Calculated properties

Mn2AlC (space group P63/mmc), (20-21) surface by r²SCAN -> surface energy 1.78 J/m2
FeB-type ThSi, (211) face by r²SCAN -> surface energy 1.26 J/m2
Hg2Cd3SeS4 (space group Imm2), (010) face by r²SCAN -> surface energy 0.32 J/m2
InSbTe3 (space group R3m), (01-18) face by r²SCAN+rVV10 -> surface energy 0.34 J/m2
Zr2PbC MAX phase, (10-12) face by PBEsol -> surface energy 1.81 J/m2
Ni2PdP (space group I-4), (112) face, without spin polarization by r²SCAN -> surface energy 1.63 J/m2
Ca6NbO8 (space group Fm-3m), (100) face by r²SCAN (remark: may be polar) -> surface energy 0.81 J/m2
Fe2MnAl (space group I4/mmm), (110) face by r²SCAN -> surface energy 2.10 J/m2
Pb3SnTe4 (space group R-3m), (01-18) face by r²SCAN+rVV10 -> surface energy 0.32 J/m2
BaBS3 (space group P1), (111) face by r²SCAN (remark: may be polar) -> surface energy 0.39 J/m2
Ta5Ga2C3 (space group R-3m), (10-11) surface by r²SCAN -> surface energy 2.40 J/m2
chalcopyrite ZnGeSb2, (111) face by r²SCAN (remark: may be polar) -> surface energy 0.63 J/m2